At the PBEsol + Boltzmann transport level, face-centred cubic iridium (100) surface carrying one chlorine adatom per surface cell (surface cell area 118 Å²) (remark: the same calculation in r2SCAN missed its lab check) shows a surface diffuseness 1 − p (0 = fully specular) of 0.413, a (ρ − ρ_bulk)·d per surface of a thick film of 3.03 μΩ cm nm, a diffuse scattering cross section per defect of 17.7 Å² and a Δ(ρt) relative to the clean surface, per defect per nm² of 1.30 μΩ cm nm.